Simulation summary

| Crystal | System | Method | Remark | Marcus capture barrier (hole capture at charge -1) [eV] |
|---|---|---|---|---|
| baddeleyite (zirconium dioxide) | Zr-site Be (Be_Zr), spin state with total moment 0 μB for defect charge 0 and 1 μB for defect charge -1, metastable form of the defect at charge 0 | HISS | it has rearranged away from the named sites; the same atoms are lower as another defect; a lower electronic state was found; one charge is never the lowest (negative U); the host also self-traps holes; from an extrapolated curve; such barriers missed their lab check, and real ones can be far lower | 0.28 |